Calculated properties

DFT-PBEsol run on Sc2S3 in C2/m, -2.25% uniaxial strain along [010] (remark: doubtful) finished: static relative permittivity = 20.6
DFT-r2SCAN run on Al4CO4 in Cmc21, uniaxially strained by -2% along [010] finished: static relative permittivity = 6.0